DFT results

Task: estimate the HSE06 result for the α-lithium magnesium nitride(110) surface in F-43m (3.5 Å film).
Answer: average nearest-neighbor distance 2.039 Å, film thickness measured between the outermost atomic centers 3.922 Å and min. internuclear distance 2.016 Å

Task: estimate the r2SCAN result for the SrLaCu2As2(11-20) surface in P-3m1 (8.3 Å film).
Answer: average nearest-neighbor distance 2.578 Å, film thickness measured between the outermost atomic centers 6.389 Å and min. internuclear distance 2.304 Å

Task: estimate the HSE06 result for the Ba2CoB2O6(010) surface in C2/m (7.9 Å film) (remark: not the ground state).
Answer: average nearest-neighbor distance 1.646 Å, film thickness measured between the outermost atomic centers 7.644 Å and min. internuclear distance 1.345 Å

Task: estimate the r2SCAN result for the SrMgAgSn2(100) surface in I-4m2 (9.2 Å film).
Answer: average nearest-neighbor distance 2.921 Å, film thickness measured between the outermost atomic centers 7.460 Å and min. internuclear distance 2.760 Å